r2SCAN gives rhombohedral Ca₄ScNb₃N₈ (calcium scandium niobium nitride) (space group R-3m) a states at the Fermi level per eV per atom of its element (Ca 3d) of 0.12, a states at the Fermi level per eV per atom of its element (Sc 3d) of 0.089, a states at the Fermi level per eV per atom of its element (Nb 4d) of 0.65 and a states at the Fermi level per eV per atom of its element (N 2p) of 0.10.